Q: What does r²SCAN give for Y5AgS4 [C2/m, monoclinic]?
A: The states at the Fermi level is 0.48 per eV per atom.